Task: estimate the r²SCAN+rVV10 result for CsCeCdSe3 in Cmcm.
Answer: net magnetic moment 0.00 μB/atom

Q: What does r²SCAN+rVV10 give for As2Se2S in P-1?
A: The elastic constant (C45) is 0.1 GPa, the elastic constant (C46) is 0.9 GPa and the elastic constant (C56) is 1.1 GPa.

Q: What does DFT (r2SCAN) give for Ag16 Mg1 Sr2 in R3m?
A: The states at the Fermi level per eV per atom of its element (Sr 4d) is 0.49 and the states at the Fermi level per eV per atom of its element (Ag 4d) is 0.041.

Task: estimate the DFT (r2SCAN) result for Cu1 Hf1 Rh1 in Cmcm.
Answer: width of hyperbolic range 0.00 eV and mean interband ε2 from 800 to 2500 nm 39